DFT results

At the a collision-limit estimate on CCSD(T)//PBE0-D3(BJ) level, the gas-phase reaction SiI → Si + I (remark: not checked against measurements) shows a log10(k∞,max/s⁻¹) at 200 °C of -17.2, a log10(k∞,max/s⁻¹) at 300 °C of -11.6 and a log10(k∞,max/s⁻¹) at 400 °C of -7.7.